Relaxed structures from a DFT study of these cases:
- N on Si's site with added H near the interface of Si4O5N2 on Si(001)
- N on Si's site near the interface of Si4O5N2 on Si(001)

They can include metastable forms and reference structures, such as a clean host or a free molecule. Learned potentials proposed many of the starting structures, and made any amorphous part.

A periodic cell (H7N23O54Si153, charge +1, net moment 1 μB), relaxed in r2SCAN:
237
Lattice="11.5491 0 0 0 11.5491 0 -0.5436 -0.5228 28.8671" pbc="T T T"
O 10.911 7.296 0.119
O 3.312 11.339 0.327
O 0.408 11.368 0.308
Si 9.304 3.849 0.548
Si 10.312 11.425 0.502
O 5.167 6.044 0.596
Si 4.954 11.265 0.625
Si 2.2 3.582 0.662
Si 4.586 7.554 0.656
Si 5.191 3.302 0.82
Si 9.476 7.456 0.975
Si 2.287 7.61 1.023
Si 1.858 11.371 1.129
Si 9.572 1.803 1.809
O 5.564 8.093 1.844
Si 5.486 5.25 2.038
Si 1.811 5.547 2.034
Si 9.565 9.585 1.959
Si 5.493 1.477 2.135
Si 1.855 1.847 2.244
Si 9.397 5.528 2.21
Si 5.547 9.684 2.293
Si 1.836 9.445 2.392
Si 7.593 1.741 3.268
Si 11.365 1.878 3.415
Si 7.41 5.621 3.411
Si 11.415 5.578 3.427
Si 7.63 9.673 3.398
Si 3.671 5.578 3.518
Si 11.351 9.473 3.519
Si 3.716 1.744 3.645
Si 3.708 9.591 3.757
Si 7.514 3.673 4.741
Si 7.513 7.626 4.707
Si 11.375 -0.08 4.792
Si 7.592 -0.042 4.834
Si 11.37 7.515 4.814
Si 3.724 3.706 4.936
Si 11.394 3.724 4.864
Si 3.718 7.533 4.886
Si 3.663 -0.076 5.078
Si 9.423 7.553 6.138
Si 9.49 -0.08 6.207
Si 1.761 3.707 6.247
Si 5.673 3.7 6.244
Si 9.432 3.727 6.17
Si 1.75 7.554 6.191
Si 5.66 7.579 6.2
Si 1.68 -0.088 6.269
Si 5.676 -0.088 6.266
Si 9.438 5.657 7.548
Si 1.723 9.493 7.543
Si 9.464 9.496 7.514
Si 1.738 1.81 7.633
Si 9.471 1.825 7.584
Si 1.76 5.654 7.59
Si 5.672 5.658 7.583
Si 5.641 9.499 7.58
Si 5.658 1.811 7.652
Si 3.709 5.672 8.937
Si 11.369 5.667 8.939
Si 3.658 9.518 8.885
Si 7.574 9.497 8.931
Si 11.373 9.505 8.913
Si 3.685 1.817 8.96
Si 7.588 1.789 9.006
Si 11.373 1.816 8.977
Si 7.568 5.664 8.975
Si -0.155 -0.136 10.311
Si 3.692 -0.131 10.277
Si -0.179 3.739 10.312
Si 3.654 3.749 10.323
Si 7.556 3.736 10.328
Si -0.152 7.616 10.298
Si 3.671 7.626 10.288
Si 7.587 7.604 10.328
Si 7.596 -0.169 10.354
Si 5.611 -0.159 11.64
Si 5.603 3.72 11.642
Si 5.614 7.679 11.617
Si 1.787 -0.096 11.656
Si 9.475 3.705 11.69
Si 1.71 3.771 11.715
Si 1.751 7.621 11.7
Si 9.523 7.628 11.706
Si 9.531 -0.2 11.751
Si 5.516 5.723 12.868
Si 1.737 1.815 13.047
Si 5.576 1.758 12.976
Si 9.435 1.764 13.04
Si 9.542 5.669 12.979
Si 1.649 5.705 13.11
Si 5.706 9.54 13.104
Si 1.883 9.566 13.054
Si 9.633 9.453 13.231
Si 7.504 5.784 14.046
Si 3.654 5.695 14.315
Si -0.208 1.731 14.401
Si 7.471 1.7 14.359
Si 3.689 1.806 14.377
Si 3.787 9.494 14.472
Si 7.639 9.631 14.53
Si -0.274 5.565 14.609
Si 0.119 9.483 14.594
Si 7.308 3.838 15.249
Si 7.537 7.552 15.589
Si 3.627 3.778 15.688
Si -0.152 -0.123 15.828
Si 3.743 -0.082 15.774
Si 3.487 7.523 15.793
Si -0.278 3.544 15.869
N 11.141 6.746 15.974
Si 7.629 -0.013 16.063
Si 0.977 7.864 16.259
Si 9.039 3.67 16.709
Si 9.59 7.027 16.701
Si 5.593 4.442 16.768
Si 5.659 6.823 16.935
Si 1.784 0.244 17.016
H 1.852 1.743 17.015
Si 1.727 4.097 17.032
Si 5.56 -0.026 17.277
N 9.029 5.337 17.437
Si 9.683 -0.046 17.465
H 8.018 5.498 17.544
O 8.244 2.643 17.758
O 1.024 8.266 17.861
O 5.313 10.105 18.125
O 6.059 3.958 18.309
N 5.596 1.331 18.435
N 9.765 7.554 18.352
O 9.509 10.163 18.375
O 2.059 3.596 18.549
O 6.28 6.9 18.471
O 10.203 1.085 18.563
Si 6.842 2.562 18.608
Si 9.634 5.968 18.97
Si 1.807 -0.027 19.338
O 3.256 8.679 19.264
O 11.023 5.277 19.37
Si 1.624 8.458 19.373
Si 9.375 8.898 19.367
Si 4.339 9.898 19.434
N 3.519 -0.131 19.604
Si 4.503 1.278 19.816
Si 7.081 7.059 19.877
N 7.776 8.646 19.938
N 1.004 1.477 19.974
N 1.103 10.029 19.968
Si 10.827 1.301 20.066
O 7.347 2.323 20.114
Si 1.914 3.003 20.053
N 8.421 5.912 20.116
O 1.21 7.098 20.264
N 3.461 2.486 20.61
O 7.482 -0.326 20.724
Si 0.389 5.687 20.675
O 10.355 8.995 20.704
O 5.338 9.587 20.675
O 10.543 -0.025 20.941
O 10.115 2.497 20.899
O 1.308 4.322 20.899
H 6.078 6.86 20.919
Si 6.941 9.716 20.982
Si 7.015 1.157 21.224
Si -0.133 10.181 21.156
N 5.339 1.102 21.359
Si 8.984 5.647 21.73
N 10.739 5.898 21.944
H 2.887 0.477 22.108
Si 3.86 1.571 22.104
O 8.596 4.154 22.207
Si 9.22 2.665 22.268
O 7.983 1.614 22.433
O 8.061 6.716 22.511
O 7.241 9.264 22.52
O 0.559 10.338 22.624
Si 7.189 7.832 23.288
O 5.609 7.429 23.351
O 10.134 2.47 23.571
O 3.933 2.036 23.66
H 1.243 4.746 23.693
Si 10.959 6.192 23.656
O 10.79 7.776 24.004
Si 1.005 10.88 24.127
H 7.044 4.403 24.298
N 0.848 5.484 24.262
O 3.213 8.104 24.326
O 2.504 -0.071 24.373
O 9.625 5.571 24.374
O 0.031 0.548 24.539
Si 4.689 7.521 24.684
Si 3.569 1.031 24.934
Si 10.49 1.667 24.928
N 7.82 7.775 24.879
N 7.094 4.972 25.131
N 0.869 9.488 25.103
Si 8.372 6.104 25.272
Si 10.893 8.761 25.303
O 4.909 0.267 25.423
O 4.585 6.036 25.365
O 9.778 9.922 25.411
Si 2.185 8.508 25.538
O 9.22 0.929 25.609
N 5.368 8.632 25.811
Si 1.337 5.55 25.929
O 11.053 2.762 25.962
Si 7.05 8.847 26.015
N 7.271 10.568 26.017
O 3.022 1.945 26.149
Si 5.725 5.153 26.148
O 1.802 7.074 26.195
Si 8.902 11.02 26.242
O 2.463 4.463 26.351
Si 5.932 -0.07 26.656
O 10.877 7.901 26.663
O 2.946 9.379 26.655
N 5.091 3.681 26.778
N 8.863 6.16 26.895
Si 3.395 3.299 27.004
N -0.007 5.249 26.968
Si 4.447 9.113 27.169
O 6.488 1.313 27.297
Si -0.392 3.61 27.33
O 6.291 6.041 27.395
Si 10.452 6.507 27.384
O 7.461 8.385 27.523
O 9.237 11.004 27.832
Si 6.072 2.767 27.922
Si 7.629 6.798 27.918
N 5.098 10.549 27.879
O 0.711 2.852 28.222
O 4.385 7.901 28.219
O 9.864 3.585 28.265
O 7.418 3.465 28.485
H 1.213 7.327 28.537
N 3.186 3.017 28.724

A periodic cell (H7N23O54Si153, charge +1, net moment 1 μB), relaxed in r2SCAN:
237
Lattice="11.5491 0 0 0 11.5491 0 -0.5436 -0.5228 28.8671" pbc="T T T"
O 10.913 7.296 0.122
O 3.315 11.341 0.324
O 0.41 11.371 0.306
Si 9.307 3.85 0.548
Si 10.315 11.427 0.503
O 5.169 6.045 0.595
Si 4.957 11.266 0.625
Si 2.203 3.582 0.662
Si 4.589 7.555 0.655
Si 5.195 3.302 0.821
Si 9.478 7.459 0.977
Si 2.289 7.611 1.022
Si 1.861 11.373 1.127
Si 9.575 1.805 1.81
O 5.567 8.095 1.842
Si 5.487 5.252 2.038
Si 1.813 5.549 2.034
Si 9.568 9.588 1.96
Si 5.495 1.477 2.136
Si 1.857 1.849 2.244
Si 9.399 5.53 2.21
Si 5.549 9.685 2.292
Si 1.838 9.447 2.391
Si 7.595 1.743 3.269
Si 11.367 1.88 3.415
Si 7.412 5.622 3.411
Si 11.417 5.58 3.427
Si 7.631 9.675 3.398
Si 3.672 5.58 3.518
Si 11.354 9.476 3.519
Si 3.717 1.745 3.646
Si 3.71 9.593 3.757
Si 7.515 3.675 4.742
Si 7.515 7.628 4.707
Si 11.376 -0.077 4.793
Si 7.594 -0.04 4.834
Si 11.372 7.518 4.815
Si 3.725 3.708 4.937
Si 11.396 3.726 4.864
Si 3.719 7.535 4.885
Si 3.665 -0.075 5.079
Si 9.425 7.556 6.138
Si 9.491 -0.078 6.207
Si 1.763 3.71 6.249
Si 5.675 3.702 6.244
Si 9.433 3.729 6.171
Si 1.751 7.556 6.192
Si 5.662 7.58 6.199
Si 1.681 -0.085 6.271
Si 5.678 -0.086 6.266
Si 9.439 5.66 7.549
Si 1.723 9.496 7.543
Si 9.465 9.498 7.515
Si 1.739 1.813 7.635
Si 9.471 1.828 7.585
Si 1.762 5.657 7.591
Si 5.673 5.661 7.583
Si 5.643 9.5 7.578
Si 5.66 1.813 7.652
Si 3.711 5.675 8.937
Si 11.37 5.67 8.94
Si 3.66 9.521 8.883
Si 7.574 9.499 8.931
Si 11.373 9.507 8.915
Si 3.689 1.82 8.959
Si 7.59 1.792 9.007
Si 11.373 1.819 8.979
Si 7.569 5.666 8.976
Si -0.156 -0.134 10.313
Si 3.698 -0.13 10.275
Si -0.181 3.742 10.314
Si 7.557 3.74 10.33
Si 3.659 3.751 10.323
Si -0.153 7.618 10.3
Si 3.671 7.63 10.285
Si 7.588 7.606 10.33
Si 7.597 -0.167 10.355
Si 5.613 -0.154 11.644
Si 5.605 3.725 11.647
Si 5.613 7.683 11.616
Si 1.792 -0.092 11.65
Si 9.474 3.71 11.694
Si 1.713 3.771 11.71
Si 1.752 7.623 11.698
Si 9.523 7.626 11.711
Si 9.529 -0.197 11.754
Si 5.514 5.731 12.87
Si 1.743 1.816 13.043
Si 5.581 1.762 12.983
Si 9.436 1.768 13.041
Si 9.54 5.67 12.991
Si 1.89 9.571 13.048
Si 1.655 5.704 13.102
Si 5.714 9.543 13.105
Si 9.633 9.454 13.233
Si 7.496 5.789 14.058
Si 3.65 5.696 14.318
Si -0.201 1.744 14.392
Si 7.477 1.717 14.366
Si 3.689 1.821 14.379
Si 3.793 9.499 14.467
Si 7.645 9.624 14.54
Si -0.256 5.556 14.605
Si 0.124 9.503 14.587
Si 7.28 3.849 15.263
Si 7.527 7.55 15.618
Si 3.614 3.786 15.705
Si -0.153 -0.108 15.822
Si 3.748 -0.075 15.766
Si 3.501 7.531 15.792
Si 11.225 3.533 15.872
N 11.156 6.778 15.938
Si 7.632 -0.008 16.058
Si 0.996 7.876 16.22
Si 9.56 6.885 16.645
Si 8.992 3.766 16.736
Si 5.583 4.446 16.791
Si 5.652 6.812 16.95
Si 1.787 0.242 17.009
H 1.861 1.74 17.033
Si 1.692 4.081 17.023
Si 5.567 -0.018 17.267
N 9.147 5.362 17.403
Si 9.68 -0.046 17.461
O 8.241 2.691 17.78
O 0.986 8.22 17.879
O 5.326 10.106 18.112
O 6.012 3.952 18.335
H 10.945 7.732 18.307
N 5.606 1.327 18.435
N 9.925 7.553 18.382
O 9.532 10.142 18.373
O 6.177 6.933 18.512
O 10.191 1.073 18.572
Si 6.839 2.58 18.613
O 2.039 3.602 18.552
Si 9.628 5.855 18.924
O 3.266 8.672 19.229
Si 1.813 -0.032 19.329
O 11.04 5.262 19.404
Si 1.649 8.45 19.385
Si 9.358 8.927 19.409
Si 4.349 9.893 19.41
N 3.525 -0.142 19.596
Si 4.511 1.269 19.809
Si 7.062 7.016 19.864
N 7.77 8.615 19.908
N 1.01 1.469 19.971
N 1.113 10.016 19.969
Si 10.833 1.298 20.062
O 7.344 2.316 20.119
Si 1.921 2.999 20.051
N 8.435 5.912 20.092
O 1.215 7.096 20.273
N 3.467 2.474 20.605
O 7.484 -0.346 20.705
Si 0.402 5.674 20.7
O 10.355 9 20.72
O 5.337 9.562 20.656
O 10.553 -0.03 20.941
O 10.125 2.492 20.897
O 1.329 4.315 20.92
H 6.104 6.823 20.946
Si 6.935 9.698 20.962
Si 7.019 1.141 21.215
Si -0.116 10.185 21.165
N 5.343 1.081 21.355
Si 8.995 5.647 21.715
N 10.746 5.898 21.955
H 2.89 0.467 22.105
Si 3.866 1.559 22.099
O 8.602 4.152 22.186
Si 9.222 2.66 22.26
O 7.994 1.597 22.421
O 8.072 6.711 22.501
O 7.249 9.245 22.493
O 0.575 10.337 22.628
O 5.614 7.426 23.348
Si 7.195 7.822 23.281
O 10.13 2.473 23.569
O 3.939 2.031 23.652
H 1.226 4.724 23.707
Si 10.96 6.189 23.666
O 10.797 7.774 24.012
Si 1.011 10.884 24.135
H 7.047 4.402 24.3
N 0.851 5.48 24.266
O 3.218 8.105 24.324
O 2.509 -0.069 24.376
O 9.626 5.566 24.378
O 0.034 0.552 24.533
Si 4.694 7.521 24.682
Si 3.577 1.034 24.933
Si 10.491 1.671 24.926
N 7.826 7.774 24.871
N 7.096 4.974 25.132
N 0.873 9.49 25.107
Si 8.375 6.104 25.275
Si 10.898 8.763 25.31
O 4.915 0.27 25.421
O 4.588 6.037 25.364
O 9.783 9.923 25.412
Si 2.191 8.509 25.537
O 9.225 0.93 25.609
N 5.373 8.632 25.807
Si 1.342 5.55 25.932
O 11.057 2.766 25.958
Si 7.056 8.848 26.009
N 7.275 10.569 26.012
O 3.028 1.949 26.145
Si 5.727 5.154 26.15
O 1.805 7.076 26.192
Si 8.906 11.022 26.243
O 2.467 4.464 26.355
Si 5.937 -0.068 26.656
O 10.881 7.904 26.67
O 2.954 9.38 26.652
N 5.095 3.683 26.779
N 8.867 6.163 26.896
Si 3.399 3.3 27.006
N -0.003 5.25 26.971
Si 4.454 9.113 27.168
O 6.493 1.314 27.296
Si -0.388 3.611 27.33
O 6.295 6.044 27.394
Si 10.455 6.508 27.388
O 7.467 8.387 27.517
O 9.239 11.005 27.833
Si 6.076 2.768 27.924
Si 7.632 6.802 27.918
N 5.103 10.549 27.878
O 0.715 2.851 28.219
O 4.39 7.9 28.216
O 9.866 3.584 28.263
O 7.421 3.467 28.485
H 1.214 7.327 28.536
N 3.19 3.016 28.724

A periodic cell (H7N23O54Si153, charge +1, net moment 1 μB), relaxed in r2SCAN:
237
Lattice="11.5491 0 0 0 11.5491 0 -0.5436 -0.5228 28.8671" pbc="T T T"
O 10.909 7.293 0.118
O 3.311 11.336 0.325
O 0.408 11.367 0.307
Si 9.3 3.845 0.546
Si 10.312 11.423 0.503
O 5.166 6.04 0.595
Si 4.952 11.263 0.628
Si 2.196 3.578 0.667
Si 4.585 7.55 0.657
Si 5.186 3.298 0.821
Si 9.476 7.454 0.978
Si 2.286 7.605 1.022
Si 1.857 11.368 1.129
Si 9.57 1.8 1.81
O 5.565 8.09 1.842
Si 5.484 5.247 2.038
Si 1.81 5.544 2.037
Si 9.565 9.583 1.96
Si 5.491 1.474 2.136
Si 1.854 1.843 2.247
Si 9.398 5.523 2.209
Si 5.546 9.68 2.293
Si 1.835 9.442 2.391
Si 7.592 1.738 3.269
Si 11.363 1.875 3.416
Si 7.41 5.616 3.41
Si 11.414 5.574 3.429
Si 7.629 9.669 3.399
Si 3.67 5.575 3.519
Si 11.351 9.47 3.52
Si 3.714 1.74 3.648
Si 3.707 9.587 3.756
Si 7.513 3.67 4.742
Si 7.513 7.622 4.706
Si 11.373 -0.083 4.793
Si 7.592 -0.046 4.834
Si 11.369 7.512 4.816
Si 3.723 3.703 4.938
Si 11.393 3.721 4.866
Si 3.717 7.53 4.886
Si 3.662 -0.081 5.079
Si 9.422 7.55 6.139
Si 9.489 -0.083 6.208
Si 1.761 3.704 6.25
Si 5.673 3.697 6.245
Si 9.431 3.725 6.172
Si 1.749 7.551 6.192
Si 5.661 7.574 6.198
Si 1.679 -0.092 6.27
Si 5.676 -0.092 6.266
Si 1.721 9.49 7.544
Si 9.462 9.493 7.516
Si 1.738 1.806 7.634
Si 9.47 1.822 7.585
Si 1.76 5.652 7.593
Si 5.673 5.656 7.584
Si 9.438 5.655 7.551
Si 5.642 9.493 7.577
Si 5.66 1.807 7.651
Si 3.71 5.67 8.938
Si 11.369 5.665 8.941
Si 3.66 9.514 8.881
Si 7.572 9.493 8.933
Si 11.371 9.501 8.915
Si 3.688 1.812 8.957
Si 7.588 1.786 9.007
Si 11.373 1.813 8.978
Si 7.567 5.662 8.979
Si -0.157 -0.139 10.313
Si 3.699 -0.138 10.273
Si -0.181 3.735 10.313
Si 3.659 3.744 10.319
Si 7.557 3.734 10.33
Si -0.155 7.613 10.302
Si 3.671 7.626 10.286
Si 7.587 7.602 10.335
Si 7.594 -0.172 10.354
Si 5.612 -0.16 11.646
Si 1.795 -0.103 11.647
Si 5.603 3.718 11.644
Si 5.611 7.679 11.62
Si 9.474 3.705 11.693
Si 1.715 3.766 11.706
Si 1.752 7.62 11.7
Si 9.523 7.621 11.717
Si 9.527 -0.208 11.752
Si 5.516 5.722 12.868
Si 1.748 1.808 13.034
Si 5.579 1.759 12.983
Si 9.427 1.758 13.035
Si 9.541 5.663 12.992
Si 1.656 5.697 13.099
Si 5.716 9.54 13.111
Si 1.889 9.567 13.053
Si 9.635 9.451 13.24
Si 7.495 5.785 14.054
Si 3.651 5.704 14.315
Si -0.201 1.716 14.368
Si 7.472 1.708 14.369
Si 3.687 1.82 14.382
Si 3.794 9.499 14.47
Si 7.646 9.61 14.547
Si -0.25 5.56 14.604
Si 0.128 9.498 14.599
Si 7.276 3.845 15.259
Si 7.571 7.531 15.619
Si 3.625 3.794 15.702
Si -0.153 -0.109 15.828
Si 3.749 -0.073 15.774
Si 11.211 3.508 15.829
Si 3.508 7.533 15.794
N 11.188 6.763 15.94
Si 7.632 -0.015 16.062
Si 0.996 7.881 16.243
Si 8.994 3.75 16.725
Si 9.614 6.93 16.698
Si 5.592 4.458 16.797
Si 5.676 6.828 16.945
Si 1.787 0.253 17.014
H 1.86 1.76 17.023
Si 1.675 4.008 16.995
Si 5.568 -0.022 17.277
N 9.205 5.327 17.387
Si 9.678 -0.045 17.468
O 8.241 2.684 17.778
O 1.034 8.239 17.869
O 5.316 10.109 18.128
O 6.017 3.956 18.338
N 5.606 1.33 18.442
N 9.776 7.543 18.356
O 9.519 10.164 18.385
O 6.185 6.946 18.514
O 10.199 1.085 18.573
Si 6.842 2.582 18.617
O 1.969 3.614 18.569
H 0.027 5.071 18.576
Si 9.498 5.959 18.889
Si 1.812 -0.026 19.337
O 3.261 8.68 19.275
O 11.035 5.282 19.381
Si 1.633 8.472 19.366
Si 9.382 8.884 19.357
Si 4.349 9.898 19.435
N 3.522 -0.132 19.612
Si 4.512 1.275 19.813
Si 7.05 7.06 19.876
N 7.783 8.633 19.943
N 1.001 1.47 19.993
N 1.102 10.031 19.966
Si 10.822 1.293 20.071
O 7.346 2.328 20.126
Si 1.913 2.986 20.063
N 8.393 5.883 20.121
O 1.223 7.095 20.28
N 3.463 2.488 20.607
O 7.486 -0.328 20.723
O 10.361 8.987 20.704
O 5.346 9.585 20.677
Si 0.443 5.72 20.774
O 10.122 2.502 20.902
O 1.31 4.329 20.918
O 10.538 -0.027 20.954
H 6.087 6.855 20.953
Si 6.95 9.713 20.98
Si 7.017 1.155 21.223
Si -0.137 10.177 21.155
N 5.34 1.101 21.362
Si 8.962 5.641 21.729
N 10.728 5.896 21.94
H 2.883 0.482 22.104
Si 3.863 1.569 22.104
O 8.598 4.15 22.215
Si 9.22 2.658 22.271
O 7.988 1.606 22.436
O 8.067 6.722 22.513
O 7.246 9.267 22.522
O 0.563 10.33 22.621
Si 7.189 7.837 23.29
O 5.611 7.428 23.352
O 10.139 2.473 23.572
O 3.931 2.035 23.659
Si 10.945 6.189 23.669
H 1.1 4.618 23.761
O 10.799 7.771 24.005
Si 1.005 10.878 24.123
H 7.035 4.401 24.3
N 0.837 5.465 24.251
O 3.215 8.108 24.32
O 2.504 -0.074 24.369
O 9.61 5.567 24.37
O 0.031 0.546 24.53
Si 4.689 7.522 24.684
Si 3.569 1.028 24.933
Si 10.492 1.663 24.929
N 7.82 7.775 24.88
N 7.085 4.973 25.131
N 0.867 9.488 25.101
Si 8.361 6.104 25.277
Si 10.894 8.762 25.307
O 4.908 0.265 25.421
O 4.578 6.038 25.366
O 9.778 9.92 25.408
Si 2.185 8.507 25.531
O 9.223 0.927 25.609
N 5.367 8.632 25.811
Si 1.33 5.542 25.925
O -0.486 2.76 25.957
Si 7.049 8.847 26.018
N 7.27 10.567 26.017
O 3.019 1.94 26.148
Si 5.716 5.153 26.151
O 1.788 7.069 26.168
Si 8.901 11.018 26.244
O 2.454 4.454 26.345
Si 5.929 -0.071 26.657
O 10.873 7.896 26.662
O 2.943 9.369 26.655
N 5.084 3.681 26.779
N 8.859 6.158 26.896
Si 3.389 3.294 27.006
N -0.011 5.244 26.969
Si 4.445 9.11 27.171
O 6.484 1.313 27.295
Si -0.395 3.604 27.332
O 6.288 6.041 27.394
Si 10.448 6.503 27.386
O 7.46 8.383 27.524
O 9.238 11 27.832
Si 6.066 2.766 27.924
Si 7.625 6.797 27.922
N 5.095 10.547 27.878
O 0.705 2.847 28.227
O 4.384 7.896 28.217
O 9.852 3.574 28.251
O 7.411 3.465 28.488
H 1.213 7.317 28.534
N 3.181 3.015 28.724

A periodic cell (H7N23O54Si153), relaxed in r2SCAN:
237
Lattice="11.5491 0 0 0 11.5491 0 -0.5436 -0.5228 28.8671" pbc="T T T"
O 10.909 7.298 0.116
O 3.31 11.34 0.326
O 0.406 11.37 0.308
Si 9.303 3.85 0.549
Si 10.31 11.427 0.503
O 5.164 6.046 0.597
Si 4.953 11.266 0.627
Si 2.199 3.584 0.661
Si 4.584 7.556 0.657
Si 5.189 3.304 0.819
Si 9.475 7.458 0.974
Si 2.286 7.611 1.025
Si 1.856 11.373 1.13
Si 9.571 1.805 1.812
O 5.566 8.095 1.841
Si 5.484 5.251 2.039
Si 1.811 5.548 2.036
Si 9.564 9.586 1.961
Si 5.492 1.479 2.135
Si 1.854 1.85 2.244
Si 9.396 5.53 2.21
Si 5.546 9.685 2.295
Si 1.835 9.448 2.394
Si 7.592 1.743 3.271
Si 11.365 1.88 3.417
Si 7.409 5.622 3.413
Si 11.414 5.579 3.428
Si 7.628 9.674 3.402
Si 3.67 5.579 3.521
Si 11.35 9.475 3.522
Si 3.714 1.745 3.647
Si 3.707 9.592 3.759
Si 7.513 3.675 4.746
Si 7.512 7.627 4.712
Si 11.374 -0.078 4.796
Si 7.591 -0.04 4.838
Si 11.369 7.516 4.818
Si 3.723 3.707 4.94
Si 11.394 3.726 4.867
Si 3.717 7.534 4.889
Si 3.663 -0.075 5.08
Si 9.423 7.555 6.143
Si 9.49 -0.078 6.211
Si 5.673 3.701 6.249
Si 9.432 3.729 6.175
Si 1.749 7.555 6.196
Si 5.659 7.58 6.205
Si 1.68 -0.087 6.274
Si 5.675 -0.086 6.271
Si 1.761 3.709 6.252
Si 1.723 9.494 7.548
Si 9.464 9.498 7.519
Si 1.738 1.812 7.638
Si 9.472 1.828 7.589
Si 1.76 5.656 7.596
Si 5.671 5.659 7.589
Si 9.439 5.659 7.555
Si 5.64 9.501 7.585
Si 5.658 1.812 7.659
Si 3.708 5.673 8.945
Si 11.37 5.668 8.947
Si 3.657 9.521 8.892
Si 7.574 9.499 8.935
Si 11.373 9.507 8.92
Si 3.684 1.819 8.968
Si 7.59 1.792 9.01
Si 11.374 1.818 8.985
Si 7.568 5.665 8.982
Si -0.153 -0.134 10.319
Si 3.69 -0.129 10.286
Si -0.177 3.74 10.323
Si 7.555 3.737 10.336
Si 3.651 3.751 10.334
Si -0.15 7.618 10.306
Si 3.671 7.628 10.294
Si 7.589 7.606 10.334
Si 7.601 -0.166 10.358
Si 5.616 -0.152 11.641
Si 5.616 7.68 11.622
Si 1.786 -0.09 11.669
Si 5.601 3.722 11.651
Si 9.474 3.705 11.698
Si 1.709 3.772 11.731
Si 1.754 7.621 11.71
Si 9.525 7.628 11.715
Si 9.533 -0.197 11.76
Si 5.509 5.726 12.877
Si 5.567 1.759 12.985
Si 9.547 5.668 12.986
Si 1.734 1.816 13.068
Si 9.448 1.765 13.053
Si 1.649 5.709 13.126
Si 5.708 9.547 13.102
Si 1.884 9.569 13.062
Si 9.646 9.456 13.239
Si 7.502 5.778 14.046
Si 3.655 5.677 14.334
Si 7.472 1.706 14.354
Si -0.209 1.768 14.435
Si 3.69 1.834 14.395
Si 3.795 9.493 14.474
Si 7.642 9.628 14.527
Si 11.271 5.549 14.625
Si 0.128 9.463 14.614
Si 7.314 3.837 15.26
Si 7.518 7.549 15.589
Si 3.543 3.781 15.734
Si -0.142 -0.121 15.818
Si 3.742 -0.077 15.764
Si 3.472 7.523 15.794
Si -0.181 3.564 15.937
N 11.114 6.766 15.953
Si 7.632 -0.012 16.055
Si 0.997 7.814 16.279
Si 9.084 3.665 16.686
Si 5.563 4.424 16.747
Si 9.574 7.032 16.689
Si 5.636 6.806 16.927
Si 1.789 0.255 17.014
H 1.869 1.742 17.059
Si 1.752 4.479 17.159
Si 5.56 -0.026 17.266
N 9.026 5.337 17.425
Si 9.693 -0.045 17.455
H 8.012 5.475 17.523
O 8.257 2.648 17.743
O 1.01 8.276 17.867
O 5.316 10.106 18.123
O 6.058 3.956 18.294
N 9.757 7.555 18.346
N 5.606 1.329 18.428
O 9.506 10.166 18.372
O 2.084 3.563 18.528
O 6.262 6.9 18.466
O 10.205 1.08 18.565
Si 6.854 2.567 18.586
Si 9.624 5.967 18.955
Si 1.808 -0.027 19.328
O 3.256 8.68 19.266
O 11.002 5.274 19.381
Si 1.623 8.457 19.37
Si 9.374 8.899 19.357
Si 4.338 9.901 19.426
N 3.522 -0.128 19.602
Si 4.507 1.283 19.802
Si 7.072 7.06 19.862
N 7.773 8.646 19.931
N 1.01 1.474 19.98
Si 1.924 3.009 20.022
N 1.107 10.028 19.974
Si 10.838 1.302 20.06
O 7.356 2.323 20.099
N 8.412 5.915 20.11
O 1.203 7.102 20.273
N 3.464 2.485 20.61
O 7.488 -0.328 20.721
Si 0.39 5.685 20.665
O 10.348 8.999 20.701
O 5.337 9.589 20.672
O 10.544 -0.02 20.945
O 10.122 2.498 20.896
O 1.309 4.325 20.89
H 6.081 6.866 20.917
Si 6.94 9.716 20.971
Si -0.135 10.183 21.147
Si 7.019 1.16 21.206
N 5.346 1.104 21.351
Si 8.983 5.646 21.715
N 10.736 5.898 21.943
H 2.9 0.466 22.108
Si 3.864 1.569 22.09
O 8.598 4.155 22.204
Si 9.221 2.664 22.255
O 7.984 1.616 22.421
O 8.064 6.706 22.52
O 7.239 9.261 22.513
O 0.548 10.334 22.627
Si 7.189 7.83 23.279
O 5.609 7.426 23.352
O 10.127 2.469 23.569
Si 10.954 6.191 23.648
O 3.934 2.033 23.652
H 1.275 4.786 23.67
O 10.785 7.777 24.002
Si 0.999 10.88 24.121
H 7.041 4.412 24.292
N 0.844 5.486 24.261
O 3.212 8.104 24.328
O 2.499 -0.072 24.374
O 9.631 5.571 24.386
O 0.029 0.547 24.545
Si 4.689 7.522 24.682
Si 3.567 1.032 24.923
Si 10.485 1.667 24.923
N 7.817 7.777 24.875
N 7.094 4.974 25.131
N 0.866 9.488 25.104
Si 8.372 6.108 25.269
Si 10.891 8.761 25.299
O 4.904 0.266 25.422
O 4.584 6.038 25.366
O 9.776 9.921 25.413
Si 2.182 8.508 25.538
O 9.218 0.929 25.61
N 5.365 8.633 25.81
Si 1.335 5.551 25.925
O 11.047 2.761 25.961
Si 7.049 8.848 26.01
N 7.268 10.569 26.017
O 3.024 1.947 26.143
Si 5.725 5.155 26.147
O 1.802 7.074 26.197
Si 8.9 11.021 26.242
O 2.461 4.464 26.35
Si 5.927 -0.069 26.653
O 10.875 7.901 26.661
O 2.944 9.379 26.655
N 5.09 3.684 26.777
N 8.859 6.163 26.895
Si 3.393 3.299 27
N -0.009 5.25 26.965
Si 4.445 9.114 27.169
O 6.483 1.313 27.296
Si -0.395 3.611 27.327
O 6.29 6.041 27.396
Si 10.449 6.507 27.381
O 7.458 8.387 27.52
O 9.234 11.004 27.833
Si 6.07 2.768 27.922
Si 7.627 6.801 27.917
N 5.095 10.549 27.878
O 0.709 2.854 28.219
O 4.383 7.901 28.218
O 9.863 3.588 28.265
O 7.418 3.463 28.483
H 1.212 7.324 28.538
N 3.185 3.017 28.721
